Ag4TiMg [Cmmm, No. 65], -1.5% [100] uniaxial strain by r2SCAN -> longest distance from Ag to its first shell of neighbours 3.011 Å, mean transverse strain 0.346 %
Ni5AgCo2 [P2, No. 3], -0.75% isotropic strain within the (001) plane by r2SCAN -> longest distance from Ag to its first shell of neighbours 2.573 Å, strain normal to the (001) plane 0.468 %